AlNbO4 (space group Pnc2) was studied in DFT-r2SCAN, where its lowest zone-center optical phonon frequency (negative if imaginary) equals 147.8 1/cm.
SnMoW₂C₄ (space group P3m1, trigonal) was studied in DFT-r2SCAN, where its lowest zone-center optical phonon frequency (negative if imaginary) equals 61.99 1/cm.
Within r2SCAN+rVV10, GeSeTe (space group C2/m, monoclinic) is found to have a lowest zone-center optical phonon frequency (negative if imaginary) of 51.47 1/cm.
Within PET-MAD-S 1.6 (machine-learned potential), Mg₂AsP₇ (space group P1, triclinic) is found to have a lowest zone-center optical phonon frequency (negative if imaginary) of 107.0 1/cm.
MgB2C2 (space group Pnnm) (+3.6% shear strain between [010] and [001]) was studied in DFT-r2SCAN, where its lowest zone-center optical phonon frequency (negative if imaginary) equals 151.3 1/cm, its ε∞ (isotropic average) equals 7.720 and its n_avg (long-wavelength limit, mean over directions) equals 2.779.
Within DFT-r2SCAN, PtPdH₆ (space group R3̄, rhombohedral) (biaxially strained by -1.6% in the (101̄0) plane) is found to have a lowest zone-center optical phonon frequency (negative if imaginary) of 124.8 1/cm.
NiCaC (space group P4₂/mmc, tetragonal) (in the unit cell of CaNiN) was studied in DFT-PBEsol, where its lowest zone-center optical phonon frequency (negative if imaginary) equals 109.2 1/cm.
Within DFT-PBEsol, ScK₂CsP₂O₈ (space group P3̄m1, trigonal) (under uniaxial strain of +2.4% in the [112̄0] direction, other dimensions fixed) is found to have a lowest zone-center optical phonon frequency (negative if imaginary) of 55.95 1/cm, an ε∞ (isotropic average) of 3.051 and a n_avg (long-wavelength limit, mean over directions) of 1.747.
Si₅C (space group P6̄m2, hexagonal) (uniaxial strain ε = -1% along [11̄00]) was studied in DFT-PBEsol, where its lowest zone-center optical phonon frequency (negative if imaginary) equals 63.91 1/cm.
TlAlK₂Te₄ (space group I4̄2m, tetragonal) was studied in WC, where its lowest zone-center optical phonon frequency (negative if imaginary) equals 39.48 1/cm.
Within DFT-HSE06, Cu₄CaP₂ (space group R3̄m, rhombohedral) is found to have a lowest zone-center optical phonon frequency (negative if imaginary) of 84.97 1/cm.
Zn₂Cd₄Se₂Te₃S (space group P1, triclinic) (biaxially strained by +1% in the (100) plane) was studied in DFT-r2SCAN, where its lowest zone-center optical phonon frequency (negative if imaginary) equals 36.14 1/cm.
Within DFT-r2SCAN, KRb₄H₅ (space group R3̄m, rhombohedral) (in the unit cell of Cs₄KH₅) is found to have a lowest zone-center optical phonon frequency (negative if imaginary) of 26.65 1/cm, an ε∞ (isotropic average) of 2.529, a n_avg (long-wavelength limit, mean over directions) of 1.590 and a ne − no of 0.002.
Within PET-OMat-S+D3(BJ) (machine-learned potential), Cs2AgAuTe2 (space group P-6m2) (-0.5% uniaxial strain along [0001]) is found to have a lowest zone-center optical phonon frequency (negative if imaginary) of 32.35 1/cm.
Within DFT-PBEsol, AgCsTe (space group P6₃/mmc, hexagonal) is found to have a lowest zone-center optical phonon frequency (negative if imaginary) of 34.31 1/cm.
CoIrNb (space group P6₃/mmc, hexagonal) (uniaxial strain ε = +1.2% along [112̄0]) was studied in DFT-HSE06, where its lowest zone-center optical phonon frequency (negative if imaginary) equals 114.4 1/cm.